HSE06 gives an interstitial H atom paired with Ga-site Li in wurtzite GaN (P6₃mc, no. 186) (total magnetic moment 2 μB for q = +1 and 1 μB for q = 0) (remark: from an extrapolated curve; such values missed their lab check) a relaxation energy in charge state +1, from the equilibrium geometry of charge state 0 of 0.54 eV and an electron–phonon coupling strength (Huang–Rhys factor) in charge state +1, from the geometry of charge state 0 of 14.